DFT results

Q: What does r2SCAN+rVV10 give for SnGeAsP (space group P3m1)?
A: The average Bader charge of Sn is 0.77 e, the average Bader charge of Ge is 0.53 e, the average Bader charge of As is -0.58 e and the average Bader charge of P is -0.73 e.

Task: estimate the r²SCAN result for Al(IO3)3 (space group P63).
Answer: average Bader charge of Al 2.61 e, average Bader charge of I 2.74 e and average Bader charge of O -1.20 e

Q: What does r2SCAN+U give for K2Ni(NO3)4 (space group Cc)?
A: The average Bader charge of K is 0.91 e, the average Bader charge of Ni is 1.40 e, the average Bader charge of N is 0.90 e and the average Bader charge of O is -0.57 e.

Task: estimate the r²SCAN result for Hf2TiBi2 (space group Cmc21, No. 36).
Answer: average Bader charge of Hf 0.80 e, average Bader charge of Ti 0.78 e and average Bader charge of Bi -1.19 e

Task: estimate the r²SCAN result for CaLaAu (space group P-62m, No. 189).
Answer: average Bader charge of Ca 1.23 e, average Bader charge of La 1.18 e and average Bader charge of Au -2.41 e

Q: What does r²SCAN give for CaCd3O4 (space group Cmmm, No. 65)?
A: The average Bader charge of Ca is 1.55 e, the average Bader charge of Cd is 1.23 e and the average Bader charge of O is -1.31 e.

Q: What does r²SCAN give for Ni3AuBi8 (space group R-3, No. 148)?
A: The average Bader charge of Ni is -0.25 e, the average Bader charge of Au is -0.66 e and the average Bader charge of Bi is 0.18 e.

Q: What does r²SCAN give for Sc4Mg3Au (space group P4/mmm, No. 123)?
A: The average Bader charge of Sc is 1.12 e, the average Bader charge of Mg is -0.71 e and the average Bader charge of Au is -2.36 e.

Task: estimate the r2SCAN+U+rVV10 result for Na2LiVBr6 (space group R3, No. 146).
Answer: average Bader charge of Na 0.87 e, average Bader charge of Li 0.92 e, average Bader charge of V 1.66 e and average Bader charge of Br -0.72 e

Task: estimate the r²SCAN result for YScRh2 (space group P4/mmm, No. 123).
Answer: average Bader charge of Y 1.59 e, average Bader charge of Sc 1.59 e and average Bader charge of Rh -1.59 e

Q: What does r²SCAN give for LaScMgIn (space group F-43m, No. 216)?
A: The average Bader charge of La is 0.91 e, the average Bader charge of Sc is 1.20 e, the average Bader charge of Mg is 0.00 e and the average Bader charge of In is -2.11 e.

Task: estimate the r2SCAN+rVV10 result for Rb2YP2S7 (space group C2, No. 5).
Answer: average Bader charge of Rb 0.84 e, average Bader charge of Y 2.05 e, average Bader charge of P 1.52 e and average Bader charge of S -0.97 e

Task: estimate the r2SCAN+U result for Ti2TaO6 (space group P42nm, No. 102).
Answer: average Bader charge of Ti 2.27 e, average Bader charge of Ta 3.05 e and average Bader charge of O -1.27 e

Q: What does r²SCAN give for Nb3V3Sn2 (space group Pmm2, No. 25)?
A: The average Bader charge of Nb is 0.27 e, the average Bader charge of V is 0.44 e and the average Bader charge of Sn is -1.07 e.

Q: What does r²SCAN give for RbCu2CrS4 (space group Ama2)?
A: The average Bader charge of Rb is 0.86 e, the average Bader charge of Cu is 0.56 e, the average Bader charge of Cr is 1.29 e and the average Bader charge of S is -0.82 e.

Task: estimate the r²SCAN result for Ni9Al2Sb (space group P4/mmm).
Answer: average Bader charge of Ni -0.49 e, average Bader charge of Al 2.02 e and average Bader charge of Sb 0.37 e

Q: What does r2SCAN+rVV10 give for Ba8NiCu2 (space group C2/m, No. 12)?
A: The average Bader charge of Ba is 0.52 e, the average Bader charge of Ni is -1.62 e and the average Bader charge of Cu is -1.27 e.

Task: estimate the r²SCAN result for Ca2Pd5P2 (space group P4/mmm, No. 123).
Answer: average Bader charge of Ca 1.39 e, average Bader charge of Pd -0.42 e and average Bader charge of P -0.34 e

Q: What does r²SCAN give for Ni6Ge2P (space group P-62m, No. 189)?
A: The average Bader charge of Ni is 0.05 e, the average Bader charge of Ge is 0.04 e and the average Bader charge of P is -0.41 e.

Q: What does r2SCAN+rVV10 give for Rb2Bi2USe6 (space group C2/m)?
A: The average Bader charge of Rb is 0.81 e, the average Bader charge of Bi is 1.19 e, the average Bader charge of U is 1.99 e and the average Bader charge of Se is -1.00 e.

Task: estimate the r²SCAN result for Y3Ag2Zn2 (space group C2/m, No. 12).
Answer: average Bader charge of Y 1.52 e, average Bader charge of Ag -1.54 e and average Bader charge of Zn -0.74 e

Task: estimate the r2SCAN+U result for KFeMo2O8 (space group P-3m1, No. 164).
Answer: average Bader charge of K 0.89 e, average Bader charge of Fe 2.06 e, average Bader charge of Mo 2.78 e and average Bader charge of O -1.06 e

Task: estimate the r²SCAN result for ZrPdPtZn (space group F-43m, No. 216).
Answer: average Bader charge of Zr 1.83 e, average Bader charge of Pd -0.77 e, average Bader charge of Pt -1.41 e and average Bader charge of Zn 0.34 e

Task: estimate the r²SCAN result for Ni2FeGe (space group P21/m, No. 11).
Answer: average Bader charge of Ni -0.15 e, average Bader charge of Fe 0.35 e and average Bader charge of Ge -0.05 e

Q: What does r²SCAN give for La4NiIn12 (space group Im-3m, No. 229)?
A: The average Bader charge of La is 1.26 e, the average Bader charge of Ni is -0.46 e and the average Bader charge of In is -0.38 e.

Q: What does r²SCAN give for PdCuSn2 (space group P21/m)?
A: The average Bader charge of Pd is -0.75 e, the average Bader charge of Cu is -0.13 e and the average Bader charge of Sn is 0.44 e.

Q: What does r2SCAN+rVV10 give for Li2ScNpTe4 (space group P2/m)?
A: The average Bader charge of Li is 0.90 e, the average Bader charge of Sc is 1.71 e, the average Bader charge of Np is 1.63 e and the average Bader charge of Te is -1.29 e.

Task: estimate the r²SCAN result for Zr3Pd4Zn4 (space group Immm, No. 71).
Answer: average Bader charge of Zr 1.39 e, average Bader charge of Pd -1.01 e and average Bader charge of Zn -0.04 e

Task: estimate the r²SCAN result for breyite (calcium metasilicate).
Answer: average Bader charge of Ca 1.65 e, average Bader charge of Si 3.31 e and average Bader charge of O -1.65 e

Q: What does r²SCAN give for Mo4InAlC2 (space group P-6m2, No. 187)?
A: The average Bader charge of Mo is 0.58 e, the average Bader charge of In is -0.10 e, the average Bader charge of Al is 0.68 e and the average Bader charge of C is -1.45 e.

Task: estimate the r²SCAN result for Mg3Ga9Al2 (space group Immm).
Answer: average Bader charge of Mg 1.54 e, average Bader charge of Ga -0.69 e and average Bader charge of Al 0.81 e

Task: estimate the r²SCAN result for Ba2GaRuO6 (space group Fm-3m, No. 225).
Answer: average Bader charge of Ba 1.59 e, average Bader charge of Ga 2.02 e, average Bader charge of Ru 2.07 e and average Bader charge of O -1.21 e